rev-vdW-DF2 run on gaseous Hg2I4, the dimer of HgI2, from the crystal with space group P42/nmc, Z = 2 per primitive cell finished: total dipole moment μ_tot = 0.00 D, lowest harmonic wavenumber = 7 cm-1
ωB97X-D3(BJ) run on gaseous AlH(CH3)(OH) finished: μ_tot = 0.61 D
ωB97X-D3(BJ) run on gaseous Mo(CH3S)Cl3 finished: μ_tot = 2.83 D
ωB97X-D3(BJ) run on gaseous WO2ClF finished: μ_tot = 1.78 D
ωB97X-D3(BJ) run on gaseous quintet RuH2(NH2)2(PF3)3 (remark: a species has a lower, rearranged form; a species is a high-lying quintet, not what would really form) finished: μ_tot = 2.82 D
ωB97M-V without VV10//ωB97X-D3(BJ) run on gaseous MgH(NiPr2), name: (diisopropylamido)hydridomagnesium finished: μ_tot = 1.23 D
ωB97X-D3(BJ) run on gaseous Ir(HCOO)Cl2 finished: μ_tot = 3.21 D
ωB97X-D3(BJ) run on gaseous Nb((CH3)3CN)(N(CH3)2)2(C2H5) finished: μ_tot = 1.63 D